Computed values

Compound  Space group  Case  Method  Remark  Lowest zone-center optical phonon frequency (negative if imaginary) [1/cm]
Zr<sub>3</sub>S<sub>2</sub>Se<sub>4</sub>  R3  -  HSE06+D3  -  65.32
L12 TiCo3  Pm-3m  +0.75% biaxial strain in the (001) plane  r2SCAN  doubtful  182.0